- triclinic C12H11FO4S (space group P-1): r²SCAN+rVV10 theoretical least direct gap 3.70 eV
- rhombohedral In2 O6 Sc1 Y1 (space group R3): r²SCAN theoretical band gap 3.4 eV